Computed values

HISS predicts that In substituting for Sn in SnSi7 (P21/m) (1 in 8) has a density of states within about 0.4 eV of the Fermi level of 0.119 states/eV per atom. rMS-RPBEl gives the Se_S defect (next to 2 Nb and 1 Ta) in a sheet of hafnium tantalum niobium sulfide HfTaNb2S8 (site fraction 1/24) a density of states within about 0.4 eV of the Fermi level of 0.366 states/eV per atom. LAK predicts that the tantalum boride TaB (Fm-3m, No. 225) has a density of states within about 0.4 eV of the Fermi level of 0.175 states/eV per atom. PBEsol predicts that ordered Sn0.3125Ge0.6875 (P1, No. 1) has a density of states within about 0.4 eV of the Fermi level of 0.113 states/eV per atom. PBEsol predicts that the Mg_Co defect in delafossite PtCoO2 (site fraction 1/7) has a density of states within about 0.4 eV of the Fermi level of 0.533 states/eV per atom. PBEsol predicts that the F_i^{0} defect in strontium copper oxide SrCu3O4 (Pm-3n, No. 223) (supercell of 32 atoms) has a density of states within about 0.4 eV of the Fermi level of 0.430 states/eV per atom. rVV10 predicts that the Bi_Se defect (site 4 of 4) in tantalum manganese selenide Ta3MnSe8 (Imm2, No. 44) (site fraction 1/16) (remark: not the ground state) has a density of states within about 0.4 eV of the Fermi level of 0.544 states/eV per atom, a spin polarisation near the Fermi level of -19.01 %, a net spin moment of the cell of 3.436 μB and a largest spin moment on one atom of 2.106 μB. HSE06 predicts that Bi3AsSe2 (C2/c, No. 15) has a density of states within about 0.4 eV of the Fermi level of 0.495 states/eV per atom.